the study of doping limits (r2SCAN+rVV10, against HSE06's band edges) gives monoclinic Ag2S3Te (space group No. 9) an n-type Fermi-level limit below EC of 0.63 eV.
the study of doping limits (r2SCAN, against HSE06's band edges) predicts that Ba4HfO6 (space group R-3c) has an n-type Fermi-level limit below EC of 0.56 eV.
the study of doping limits (r2SCAN+rVV10, against HSE06's band edges) gives monoclinic AsCdPSn (space group No. 9) an n-type Fermi-level limit below EC of -0.52 eV, a VBM-referenced Fermi energy at the hole-doping limit of 0.02 eV and a lower of the two doping limits, each measured into the gap from its band edge of -0.52 eV.
the study of doping limits (r2SCAN, against HSE06's band edges) predicts that triclinic Al2CaN6Si2Sr (space group No. 1) has an n-type Fermi-level limit below EC of 1.50 eV and a VBM-referenced Fermi energy at the hole-doping limit of 1.22 eV.
the study of doping limits (r2SCAN, against HSE06's band edges) gives tetragonal Al4BaO12Sb2 (space group No. 87) an n-type Fermi-level limit below EC of 1.29 eV and a VBM-referenced Fermi energy at the hole-doping limit of 1.42 eV.
the study of doping limits (r2SCAN, against HSE06's band edges) predicts that orthorhombic GaNOZn (space group No. 26) has an n-type Fermi-level limit below EC of -0.38 eV, a VBM-referenced Fermi energy at the hole-doping limit of 1.55 eV and a lower of the two doping limits, each measured into the gap from its band edge of -0.38 eV.
the study of doping limits (r2SCAN, against HSE06's band edges) predicts that ScGa3S6 (space group R3) has an n-type Fermi-level limit below EC of 0.03 eV and a VBM-referenced Fermi energy at the hole-doping limit of 0.82 eV.
the study of doping limits (r2SCAN, against HSE06's band edges) gives monoclinic Cu2S2Se2SnZn (space group No. 5) an n-type Fermi-level limit below EC of 0.307 eV and a VBM-referenced Fermi energy at the hole-doping limit of 0.06 eV.
the study of doping limits (r2SCAN, against HSE06's band edges) predicts that CaSiO3 (space group Imma) has an n-type Fermi-level limit below EC of 1.85 eV and a VBM-referenced Fermi energy at the hole-doping limit of 0.84 eV.
the study of doping limits (r2SCAN+rVV10, against HSE06's band edges) gives monoclinic Al2As4Sr3 (space group No. 15) an n-type Fermi-level limit below EC of -0.04 eV, a VBM-referenced Fermi energy at the hole-doping limit of -0.47 eV and a lower of the two doping limits, each measured into the gap from its band edge of -0.47 eV.
the study of doping limits (r2SCAN+rVV10, against HSE06's band edges) predicts that La2Te2S (space group Cmc21) has an n-type Fermi-level limit below EC of -0.55 eV, a VBM-referenced Fermi energy at the hole-doping limit of 0.36 eV and a larger of the n-type and p-type doping limits of 0.36 eV.
the study of doping limits (r2SCAN, against HSE06's band edges) gives monoclinic Ag2HgS3SeSn (space group No. 8) an n-type Fermi-level limit below EC of -0.10 eV, a VBM-referenced Fermi energy at the hole-doping limit of 0.25 eV and a larger of the n-type and p-type doping limits of 0.25 eV.
the study of doping limits (r2SCAN, against HSE06's band edges) predicts that orthorhombic As2Rb2Si (space group No. 72) has an n-type Fermi-level limit below EC of -0.10 eV and a VBM-referenced Fermi energy at the hole-doping limit of -1.09 eV.
the study of doping limits (r2SCAN+rVV10, against HSE06's band edges) gives orthorhombic S2Sc2Te (space group No. 71) an n-type Fermi-level limit below EC of -0.24 eV, a VBM-referenced Fermi energy at the hole-doping limit of 0.40 eV and a larger of the n-type and p-type doping limits of 0.40 eV.
the study of doping limits (r2SCAN, against HSE06's band edges) gives perovskite CaZrS3 (space group Pnma) an n-type Fermi-level limit below EC of -0.24 eV and a VBM-referenced Fermi energy at the hole-doping limit of 0.95 eV.
the study of doping limits (r2SCAN, against HSE06's band edges) gives AgCd2GaS4 (space group Pmn21) an n-type Fermi-level limit below EC of 0.25 eV, a VBM-referenced Fermi energy at the hole-doping limit of 0.70 eV and a lower of the two doping limits, each measured into the gap from its band edge of 0.25 eV.